Calculated properties

Crystal, Case, Theory, Remark, Initial-state In 1s binding-energy shift (relative to its element's mean in the defect-free film) [eV], Initial-state In 1s binding-energy shift (relative to the same atom without the defect) [eV]
amorphous indium-gallium oxide (1:2 In:Ga), "In atom (bonded to 7 O; 3.54 Å from the defect) at an O vacancy holding one H (charge -1; as H on metal; the missing O was bonded to 2 Ga; nearest metals Ga at 1.4 Å, Ga at 1.7 Å, Ga at 2.6 Å, In at 2.9 Å and In at 3.5 Å)", DFT-r2SCAN, "not checked against measurements; a learned potential made the glass; metals trap two of the electrons, and in HSE06 such forms are almost never as stable as charge +1; without the cell's charged background, about 0.2 eV higher per unit of positive charge; with the core hole its sign may differ", -0.25, -0.14
amorphous indium-zinc oxide (5:1 In:Zn), "In atom (bonded to 5 O; 2.42 Å from the defect) at an O vacancy (charge +2; the missing O was bonded to 4 In; nearest metals In at 2.1 Å, In at 2.4 Å, In at 2.6 Å, In at 3.1 Å and In at 3.1 Å)", DFT-r2SCAN, "not checked against measurements; a learned potential made the glass; without the cell's charged background, about 0.2 eV higher per unit of positive charge; with the core hole its sign may differ", 0.10, 0.33
amorphous In-Zn oxide (In:Zn = 1:1), "In atom (bonded to 5 O; 3.87 Å from the defect) at an O vacancy with one H 2.3 Å away (charge -1; as H on metal; the missing O was bonded to 1 In and 3 Zn; the metals nearest to the vacant site are In at 1.5 Å, Zn at 1.7 Å, Zn at 1.9 Å, Zn at 2.4 Å and Zn at 3.4 Å)", DFT-r2SCAN, "not checked against measurements; a learned potential made the glass; it may ionize in a larger cell; metals trap two of the electrons, and in HSE06 such forms are almost never as stable as charge +1; without the cell's charged background, about 0.2 eV higher per unit of positive charge; with the core hole its sign may differ", -0.12, 0.12
amorphous In-Ga oxide (In:Ga = 2:1), "In atom (bonded to 6 O; to 5 O without the defect; 2.56 Å from the defect) at interstitial H (charge -1; as a hydroxyl; nearest metals In at 2.5 Å, In at 2.6 Å, In at 2.7 Å, Ga at 2.8 Å and Ga at 3.1 Å)", DFT-r2SCAN, "not checked against measurements; a learned potential made the glass; metals trap two of the electrons, and in HSE06 such forms are almost never as stable as charge +1; includes a lasting rearrangement of the glass; without the cell's charged background, about 0.2 eV higher per unit of positive charge; with the core hole its sign may differ", 0.48, -0.02
amorphous 2:3:1 indium-gallium-zinc oxide, "In atom (bonded to 6 O; 3.70 Å from the defect) at interstitial H (charge +1; as a hydroxyl; nearest metals Ga at 2.4 Å, Ga at 2.7 Å, Ga at 2.7 Å, Ga at 3.4 Å and In at 3.5 Å)", DFT-r2SCAN, "not checked against measurements; a learned potential made the glass; without the cell's charged background, about 0.2 eV higher per unit of positive charge; with the core hole its sign may differ", -0.17, 0.08
amorphous 3:1:2 indium-gallium-zinc oxide, "In atom (bonded to 6 O; 3.07 Å from the defect) at an O vacancy holding two H (charge +2; as one H on metal and a hydroxyl; the missing O was bonded to 1 In and 2 Zn; nearest metals Zn at 1.9 Å, Zn at 2.0 Å, In at 2.1 Å, In at 3.3 Å and Ga at 3.4 Å)", DFT-r2SCAN, "not checked against measurements; a learned potential made the glass; without the cell's charged background, about 0.2 eV higher per unit of positive charge; with the core hole its sign may differ", 0.15, 0.09
amorphous In-Ga-Zn oxide (In:Ga:Zn = 10:1:1), "In atom (bonded to 6 O; 3.72 Å from the defect) at an O vacancy (charge +2; the missing O was bonded to 4 In; nearest metals In at 2.3 Å, In at 2.5 Å, In at 2.5 Å, In at 3.1 Å and In at 3.6 Å)", DFT-r2SCAN, "not checked against measurements; a learned potential made the glass; without the cell's charged background, about 0.2 eV higher per unit of positive charge; with the core hole its sign may differ", 0.01, 0.35
In2O3 with an amorphous structure, "In atom (bonded to 6 O; 3.28 Å from the defect) at an O vacancy holding two H (charge +2; as one H on metal and a hydroxyl; the missing O was bonded to 4 In; nearest metals In at 2.1 Å, In at 2.1 Å, In at 2.4 Å, In at 2.6 Å and In at 3.5 Å)", DFT-r2SCAN, "not checked against measurements; a learned potential made the glass; without the cell's charged background, about 0.2 eV higher per unit of positive charge; with the core hole its sign may differ", -0.21, 0.04